Formula  Space group  System  Functional  Remark  Result
Cd2SSe  P4/mmm  +2% biaxial strain in the (001) plane, other dimensions held  DFT-PBEsol  -  average nearest-neighbour interatomic distance 2.765 angstrom; min. Cd–1NN distance 2.765 angstrom; distance from Cd to its farthest first-shell neighbor 2.817 angstrom
MoGeSi  I4mm  biaxially strained by +1.6% in the (001) plane  PET-OMat-S (machine-learned potential)  -  strain energy per atom 9.101 meV per atom; direction-averaged in-plane stress σip (positive for tension) 6.214 GPa
SnSiO₄  C2  -  DFT-PBEsol  doubtful: it includes the strain energy of another functional's geometry  ΔEf -1.87 eV atom⁻¹
Ti3NbAl2C2  P-6m2  -  DFT-r2SCAN  -  density of states within about 0.4 eV of the Fermi energy 0.329 states/eV per atom
Pd₆GeSi₂  P-62m  biaxially strained by +1% in the (0001) plane  DFT-r2SCAN  doubtful  strain energy per atom 0.786 meV per atom
Pt₂Si₃  P-3m1  -  LDA (VWN)  -  density of states within about 0.2 eV of the Fermi energy 0.433 states/eV per atom
Hg₂PF  R3m  -  DFT-PBE  -  atomic volume 25.1 Å3/atom
NdNi₃Ga₂  P-62m  -  DFT-PBE  -  atomic volume 15.7 Å3/atom
GaAlP₂  P-4m2  -  MACE-MPA-0 (machine-learned potential)  without LO-TO splitting  highest optical phonon frequency at Γ 438 cm-1
InGaNSb  P3m1  -  DFT-PBE  -  ρ_calc 6.311 g/cc; average nearest-neighbour interatomic distance 2.357 angstrom; a-axis length 3.452 angstrom; lattice parameter c 16.33 angstrom; average N-site bond length (4 nearest neighbors) 2.081 angstrom
Cu₂AgSn  Fm-3m  -  DFT-PBEsol  without LO-TO splitting  highest optical phonon frequency at Γ 165 cm-1
ZrTa  P-3m1  -  DFT-PBEsol  -  ΔEf 0.24 eV atom⁻¹
Ga2PBr  P3m1  -  DFT (LDA)  -  ΔEf -0.27 eV atom⁻¹
CoCu₃  C2/m  -  DFT-PBEsol  -  computed band gap 0.00 eV
Ba3ZrSn2O9  P-3m1  -  DFT-HSE06  -  computed band gap 4.58 eV
NiHfF₆  Fm-3m  -  DFT-PBE  -  a-axis length 8.051 angstrom; ρ_calc 4.469 g/cc; average nearest-neighbour interatomic distance 2.009 angstrom